We ran r2SCAN with half a core hole on the O atom (of those within 4 Å) whose 1s level changes most at an O vacancy (charge 0) in a-Ga-Zn-O (cation ratio Ga:Zn = 1:2) (remark: such values missed their lab check; a learned potential made the glass; some sites include a lasting rearrangement of the glass) and found that its site-averaged oxygen K-edge X-ray absorption centroid shift (28 sites, each referenced to the same atom without the defect) is -0.08 eV, its O K-edge absorption centroid shift relative to the same atom without the defect, minimum over 28 sites is -0.49 eV, its O K-edge XANES centroid shift vs. the same atom without the defect (max of 28 sites) is 0.55 eV, its standard deviation (1σ) of the O K-edge absorption centroid shift over 28 sites is 0.21 eV, its O K-edge absorption centroid shift relative to the same atom without the defect, averaged over the 6 sites coordinated by 2 Ga and 1 Zn is -0.12 eV and its O K-edge absorption centroid shift relative to the same atom without the defect, averaged over the 5 sites coordinated by 1 Ga and 2 Zn is 0.13 eV.
When the O atom (of those within 4 Å) whose 1s level changes most at an O vacancy (charge +2) in a-InGaZnO<sub>4</sub> obtained at a quenching rate of 270 K ps⁻¹ is calculated with r2SCAN with a full core hole (remark: such values missed their lab check; a learned potential made the glass; some sites aren't minima in HSE06; some sites include a lasting rearrangement of the glass), the O K-edge absorption centroid shift relative to the same atom without the defect, averaged over the 6 sites coordinated by 1 In and 2 Ga is -0.16 eV and the mean change in the first moment of the O K-edge absorption spectrum of each atom on introducing the defect, over the 5 O atoms bonded to 1 In, 1 Ga and 2 Zn is -0.03 eV.
When the O atom (of those within 4 Å) whose 1s level changes most at an O vacancy (charge 0) in a-In-Zn-O (cation ratio In:Zn = 5:1) is calculated with r2SCAN with half a core hole (remark: such values missed their lab check; a learned potential made the glass; most sites may ionize in a larger cell; some sites aren't minima in HSE06; some sites include a lasting rearrangement of the glass), the site-averaged oxygen K-edge X-ray absorption centroid shift (21 sites, each referenced to the same atom without the defect) is -0.11 eV, the O K-edge absorption centroid shift relative to the same atom without the defect, minimum over 21 sites is -0.71 eV, the O K-edge XANES centroid shift vs. the same atom without the defect (max of 21 sites) is 0.38 eV, the standard deviation (1σ) of the O K-edge absorption centroid shift over 21 sites is 0.31 eV, the O K-edge absorption centroid shift relative to the same atom without the defect, averaged over the 3 sites coordinated by 2 In and 2 Zn is -0.10 eV and the O K-edge XAS centroid shift versus the same atom in the defect-free cell, averaged over 4 sites with 3 In neighbours is 0.13 eV.
We ran r2SCAN with a full core hole on a hydroxyl's O at interstitial H (charge +1) in a-Ga-Zn-O (cation ratio Ga:Zn = 1:1) (remark: such values missed their lab check; a learned potential made the glass; some sites include a lasting rearrangement of the glass) and found that its site-averaged oxygen K-edge X-ray absorption centroid shift (32 sites, each referenced to the same atom without the defect) is 0.88 eV, its O K-edge absorption centroid shift relative to the same atom without the defect, minimum over 32 sites is 0.51 eV, its O K-edge XANES centroid shift vs. the same atom without the defect (max of 32 sites) is 1.43 eV, its standard deviation (1σ) of the O K-edge absorption centroid shift over 32 sites is 0.22 eV, its O K-edge XAS centroid shift versus the same atom in the defect-free cell, averaged over 6 sites with 2 Ga neighbours is 1.03 eV and its O K-edge absorption centroid shift relative to the same atom without the defect, averaged over the 12 sites coordinated by 1 Ga and 1 Zn is 0.85 eV.